{"formula": "Rh2Pd7", "sg": "P-31m", "xc": "hybrid DFT (HSE06)", "remark": "doubtful: it includes the strain energy of another functional's geometry", "formation energy [eV/atom]": 0.06}
{"formula": "HgPb2Br4", "sg": "C2/m", "case": "(001) surface, 7.2 Å film", "xc": "PET-MAD-S 1.6 (machine-learned potential)", "surface energy [J/m2]": 0.15}
{"formula": "AgInPtO4", "sg": "Imma", "case": "Ge-for-In substitution (Ge(In)), on 1 of 4 sublattice sites", "xc": "hybrid DFT (HSE06)", "computed widest gap near the Fermi level [eV]": 2.008, "computed gap between filled and empty levels [eV]": 0.000}
{"formula": "Rb", "case": "(001) film, about 11 Å thick", "xc": "DFT (PBEsol)", "work function [eV]": 2.16}
{"formula": "LaYAgAl", "sg": "P4mm", "xc": "DFT (r2SCAN)", "volume [Å³/atom]": 25.6}
{"formula": "Ge2N2O", "sg": "Cm", "case": "W-for-Ge substitution (W(Ge)), on 1 of 12 sublattice sites", "xc": "DFT (r2SCAN)", "computed widest gap near the Fermi level [eV]": 2.267, "computed gap between filled and empty levels [eV]": 0.488}
{"formula": "Sr3Cu2In4 (1 1 0)", "sg": "C2/m", "case": "8.6 Å thick layer", "xc": "DFT (PBEsol)", "remark": "doubtful: the cells may differ in a second way, such as a distortion that only some of them made, so their differences needn't come from the stated change", "work function [eV]": 3.22}
{"formula": "In3N2P", "sg": "P1", "case": "O substituting for N (site 3 of 4), 1 in 8", "xc": "DFT (r2SCAN)", "computed gap between filled and empty levels [eV]": 0.000}
{"formula": "MgCu5 (1 0 0)", "sg": "C2/m", "case": "11.6 Å thick layer", "xc": "SG4", "density of states within about 0.2 eV of the Fermi level [states/eV per atom]": 0.358}
{"formula": "Hf5N4 (1 0 0)", "sg": "I4/m", "case": "3.5 Å thick layer", "xc": "r2SCAN+D3(BJ)", "remark": "doubtful: it includes the strain energy of another functional's geometry", "surface energy [J/m2]": 2.56}
{"formula": "ZrIn3 (1 0 0)", "sg": "I4/mmm", "case": "6.3 Å thick layer", "xc": "MS-B86bl", "remark": "doubtful: it includes the strain energy of another functional's geometry", "surface energy [J/m2]": 1.17}
{"formula": "LiNbOsSn", "sg": "F-43m", "xc": "r2SCAN+D3(BJ)-ATM+SOC", "remark": "doubtful: it includes the strain energy of another functional's geometry", "formation energy [eV/atom]": -0.39}